| Formula | Symmetry | System | Method | Remark | Result |
|---|---|---|---|---|---|
| the gas-phase dissociative ionization e⁻ + CoCl2(tmeda) → CoCl2⁺ + tmeda + 2 e⁻ | - | tmeda: tetramethylethylenediamine | B2GP-PLYP-D3(BJ)//ωB97X-D3(BJ) | not checked against measurements | reaction threshold energy from thermochemistry at 0 K 13.03 eV |
| elementary step *SiI2OC(CH3)(CHC(CH3)(O)) → *acac + *SiI2 over CoSi2(111) (Si-terminated) | - | acac: acetylacetonate | harmonic transition-state theory on r2SCAN+rVV10//rev-vdW-DF2 | the same calculation in rev-vdW-DF2 missed its lab check on barriers | log10 of the rate constant of the forward reaction in s⁻¹ at 200 °C 4.5; log10 of the rate constant of the forward reaction in s⁻¹ at 300 °C 6.3; log10 of the rate constant of the forward reaction in s⁻¹ at 400 °C 7.5; base-10 logarithm of the per-site reverse rate constant in s⁻¹ at 300 °C and unit coverages 9.7 |
| O vacancy with added S near the amorphous HfO2/amorphous In2O3 interface | - | a-HfO2 side of interface 1, d = 1.0 Å | HSE06 | one site in one model; not checked against measurements | Eb(S) at constant q = +1 (vs. free S atom, Eb > 0 means bound) 3.15 eV; Eb(S) at constant q = 0 (vs. free S atom, Eb > 0 means bound) 5.12 eV |
| CaSb2 (calcium diantimonide) | No. 11 | after r2SCAN structural relaxation, unit cell with b < a < c | HSE06 + Boltzmann transport with a constant mean free path | the same calculation in r2SCAN missed its lab check; without dispersion, so weakly bound layers or chains may lie too far apart; a component's sign depends on the scattering that is assumed; so anisotropic that a polycrystal's value can lie far from the mean | directionally averaged low-field Hall coefficient R0 at T = 295 K 5.06 ×10⁻¹⁰ m³/C |